Calculated properties

| compound | symmetry | functional | result |
|---|---|---|---|
| HfPdAl2 | Cmcm | r2SCAN | average net Bader charge per Hf atom 1.42 e; average net Bader charge per Pd atom -3.18 e; average net Bader charge per Al atom 0.88 e |
| Li3TbAs2 | P-3m1, #164 | r2SCAN | average net Bader charge per Li atom 0.85 e; average net Bader charge per Tb atom 1.73 e; average net Bader charge per As atom -2.14 e |
| Sr2Cu4Al5 | Fmmm, #69 | r2SCAN | average net Bader charge per Sr atom 1.33 e; average net Bader charge per Cu atom -1.59 e; average net Bader charge per Al atom 0.74 e |
| CaCr2Al20 | Fd-3m, #227 | r2SCAN | average net Bader charge per Ca atom 1.25 e; average net Bader charge per Cr atom -1.50 e; average net Bader charge per Al atom 0.09 e |